intermetallic WPb₂ (No. 180), (0001)-oriented surface, d_slab = 12.7 Å / DFT (PBE) / workfunction: 4.11 eV
ZrSnS₄ (zirconium tin sulfide) (No. 10), two-dimensional structure, 2L / PET-MAD-S 1.6+D3(BJ) (machine-learned potential) / cleavage energy Ecl: 0.34 J m⁻²
VN (vanadium nitride) (No. 216), (110)-oriented surface, d_slab = 13.8 Å / r2SCAN+rVV10 (remark: doubtful: it includes the strain energy of another functional's geometry) / surface energy: 1.82 J m⁻²
MnFeTi₄O₈ (manganese iron titanium oxide) (No. 216) / MACE-MPA-0 (machine-learned potential) / atomic volume: 11.7 Å³ per atom
BaHfS₃ (barium hafnium sulfide) (No. 156), (11-20)-oriented surface, d_slab = 4.4 Å / DFT (PBEsol) / calculated minimum direct band gap: 2.840 eV
MnP (manganese phosphide), (001)-oriented slab, thickness of about 9 Å, with substitution of the outermost P by B / DFT (PBEsol) / calculated band gap: 0.00 eV
CsPbCl₃ (cesium lead chloride) (No. 38) / DFT (PBE) / ρ: 4.035 g/cm3 / nearest-neighbor distance averaged over all atoms: 3.036 Å / lattice constant a: 5.794 Å / b lattice parameter: 11.26 Å / c-axis lattice parameter: 11.26 Å / average distance from Cl to its 2 nearest neighbors: 2.893 Å [experiment: CsPbCl3 (cubic perovskite, Pm-3m): density = 4.168 g/cm³ (323 K, X-ray density)]
SnSi2 (C2/m), (100) surface, 12.3 Å film, hydrogen-capped / revPBE / valence band maximum below the vacuum level: 4.39 eV
TiSnS₃Se (No. 156), neutral Se on the Sn site (Se_Sn), 24 atoms per supercell / hybrid DFT (HSE06) / calculated maximum bandgap in the neighbourhood of the Fermi energy: 0.987 eV / calculated highest occupied to lowest unoccupied eigenvalue gap: 0.987 eV
SrI2 (Pnma), (001) surface, 17.0 Å film / PBE0@PBE / valence band maximum below the vacuum level: 7.03 eV
C16 Al₂Cu, neutral missing Al atom (v_Al), 24-site supercell, μ_Al at the Al-rich limit / rSCAN (remark: doubtful: it includes the strain energy of another functional's geometry) / formation enthalpy: 1.35 eV
A15 Nb3Ge (Pm-3n), neutral Nb vacancy, 32-atom cell / DFT (PBEsol) / average nearest-neighbor outward relaxation at the defect site: 0.003 Å / largest atomic shift in the host crystal: 0.197 Å